At the PBEsol+D3(BJ) level, ordered Ga0.5Al0.5Sb (No. 31) shows a V/N of 28.0 Å³ per atom.
According to hybrid DFT (HSE06), RbInO2 (No. 160) has a computed minimum vertical band gap of 3.759 eV.